Calculated properties

With PBEsol on r2SCAN geometries, we obtain for In at an Ti site in a-Ti42Si8N50 (arithmetic mean over sites) (remark: not checked against measurements; a learned potential made the glass; some hops differ from the host atom's; other atoms move most in some hops; sites were chosen for an easy hop of the host's atom) an activation energy of the vacancy hop relative to Ti's own (barrier difference less binding) of -0.95 eV.
With PBEsol on r2SCAN geometries, we obtain for P at an Ti site in a-Ti42Si8N50 (arithmetic mean over sites) (remark: not checked against measurements; a learned potential made the glass; some hops differ from the host atom's; other atoms move most in some hops; sites were chosen for an easy hop of the host's atom) an activation energy of the vacancy hop relative to Ti's own (barrier difference less binding) of -0.65 eV.